| formula | symmetry | system | method | remark | electron affinity [eV] | experiment |
|---|---|---|---|---|---|---|
| Ba2MgAl2As4 | C2/m | (010) surface, 4.0 Å film | LDA | - | 2.6 | - |
| SrTcO3 | C2/m | (100) surface, 6.1 Å film | LDA | - | 2.5 | - |
| orthorhombic Cu2O (red copper oxide) | Cmcm | (100) face, 11.0 Å film | r2SCAN | - | 4.3 | Cu2O (Pn-3m): electron affinity = 3.1 eV (approximate value) |
| tetragonal GaIn2AsSb2 (100) | I-4m2 | 4.4 Å film | HISS+SOC | - | 3.7 | - |
| BiTeS | C2/m | (001) surface, 5.6 Å film | HSE06 | - | 3.2 | - |
| rhombohedral LaCaPTe (11-20) | R3m | 15.1 Å film | r2SCAN | - | 3.0 | - |
| monoclinic Nb2Ba2O7 (110) | C2/m | 18.6 Å film | r2SCAN | - | 1.7 | - |
| monoclinic Hf2S3Te | C2/m | 2D sheet, 1 layer | r2SCAN-L | doubtful | 4.9 | - |